Simulation summary

Task: estimate the HSE06 with spin-orbit coupling where it matters result for SnGeO4 (space group I41md).
Answer: electron effective mass 0.25 m_e

Task: estimate the r²SCAN result for trigonal YCaIO6 (space group No. 163).
Answer: electronic permittivity by r2SCAN 3.30

Q: What does r²SCAN give for cubic OsHfAs (space group No. 216)?
A: The volume is 18.9 Å³/atom.

Task: estimate the r2SCAN+rVV10 result for the neutral point defect v_Cd in orthorhombic Cd4Se3S (space group No. 31) (Cd-rich).
Answer: formation energy 3.75 eV